First-principles data

revPBE gives the (0001) surface of hcp Cu (space group P63/mmc) (10.6 Å film) (remark: doubtful: it includes the strain energy of another functional's geometry) a specific surface energy of 1.07 J m-2. In the lab, Cu (Fm-3m) shows a mean surface energy of 1.6 J/m² (solid just below melting point, approximate).